Calculated properties

chlorinated monoclinic HfO2(-111), with 2.3 terminal Cl and 6.9 bridging Cl per nm², recoil ejection of Cl from the surface, single trajectory, topmost Cl bonded to 1 surface Hf atom and given 5.187 eV of kinetic energy along the outward normal, 1.31 nm² supercell, T = 0 K; r²SCAN molecular dynamics (remark: the fragment may still share charge with the slab where its flight was stopped); height gained by the chlorine atom after 9.99 fs 0.52 Å; height gained by the chlorine atom after 21.66 fs 1.05 Å; height gained by the chlorine atom after 35.19 fs 1.58 Å; height gained by the chlorine atom after 48.19 fs 2.02 Å; height gained by the chlorine atom after 65.8 fs 2.55 Å